Simulation summary

| Crystal | Space group | Method | Colour CIELAB (L*) | Colour CIELAB (a*) | Colour CIELAB (b*) | Colour CIELAB (C*) |
|---|---|---|---|---|---|---|
| SnPdRh | Pnma, #62 | DFT (r2SCAN) | 78 | -2 | 6 | 7 |
| BaSn2 | P63/mmc | DFT (r2SCAN) | 75 | -1 | -2 | 2 |
| Al₄Pd₂LaSi | P4/nmm, #129 | DFT (r2SCAN) | 74 | 0.00 | -1 | 1 |
| theta-Al₂Cu | I4/mcm, #140 | DFT (r2SCAN) | 88 | -2 | -3 | 4 |
| InCa₆O₈ | Fm3̄m, #225 | DFT (r2SCAN) | 42 | -12 | 11 | 17 |
| GaAg₂BaTe₄ | I4̄2m, #121 | r2SCAN+rVV10 | 60 | -1 | -7 | 7 |
| AlY₂S | Cmcm, #63 | DFT (r2SCAN) | 73 | 0.00 | 12 | 12 |
| Ni3Cu | Cmmm | DFT (r2SCAN) | 84 | 1 | 3 | 4 |
| InPdTb | P6̄2m, #189 | DFT (r2SCAN) | 76 | -3 | 0.00 | 3 |
| NiNbTi₄ | P4/mmm, #123 | DFT (r2SCAN) | 81 | 0.00 | 9 | 9 |
| CaNi4As3 | P4/mmm | DFT (r2SCAN) | 73 | 1 | 4 | 4 |
| ZnIrRuV | F4̄3m, #216 | DFT (r2SCAN) | 85 | 1 | -2 | 2 |